Computed values

the reaction cyclo[CCHCHCHCHCH]* → CHCHCHCCHCH* on Ru(10-11) was studied in RPBE//rev-vdW-DF2, where its activation barrier relative to the adsorbed reactant equals 1.09 eV. CCHCHCCCHO(a) → CCHCHCCCO(a) + H(a) on the Mo(111) facet was studied in rev-vdW-DF2 (remark: this method missed its lab check), where its activation barrier relative to the adsorbed reactant equals 0.61 eV.